We ran PET-OMAD-S (machine-learned potential) on AlBiCu in No. 186 and found that its lowest optical phonon at the zone centre (negative if imaginary) is 23.83 cm⁻¹.